Simulation summary

compound; space group; method; strongest IR peak position [cm^-1]; maximum IR mode intensity [km/mol]; total integrated IR intensity [km/mol]; highest polar longitudinal optical phonon frequency [cm^-1]
CuMg(SeO4)2; P2_1/c, #14; r2SCAN and HSE06; 761; 1136; 5964; 983
BaTh(PO4)2; C2/c, #15; DFT (r2SCAN); 999; 1848; 8748; 1148
Mn2Ga2S5; P-3m1, #164; r2SCAN+rVV10 and PBEsol+U; 279; 1002; 2949; 448
Nb3SBr7; P3m1; r2SCAN+rVV10 and r2SCAN; 187; 411; 928; 438
Na5NpO6; C2/m, #12; DFT (r2SCAN); 519; 1197; 5118; 683
Y5ScN6; C2/m, #12; DFT (r2SCAN); 117; 4339; 27099; 575
CaSn2O5; Cmcm, #63; DFT (r2SCAN); 478; 891; 5559; 748
LaYO2Se; P2_1/m, #11; DFT (r2SCAN); 329; 1241; 3930; 558
CuSeO3; P-1; r2SCAN and HSE06; 752; 243; 2271; 843
KCuO2; Cmcm; DFT (r2SCAN); 621; 1141; 1479; 727
As2Te2Se; R-3m, #166; r2SCAN+rVV10 and r2SCAN; 63; 5703; 6020; 209
WO3; Cmcm, #63; DFT (r2SCAN); 113; 2451; 9481; 1013